Simulation summary

With HSE06 ΔSCF on r2SCAN geometries, we obtain for a complex of H in an interstitial position and Mg substituting for Ga in cubic GaAs (charge 0, atom: As with 3 Ga at 2.42 to 2.43 Å and 1 Mg at 2.48 Å, 2.5 Å from the defect) (remark: such values missed their lab check; one k-point can split like atoms by about 0.3 eV) a core-level As 3d binding-energy shift (relative to the perfect crystal) of -0.39 eV.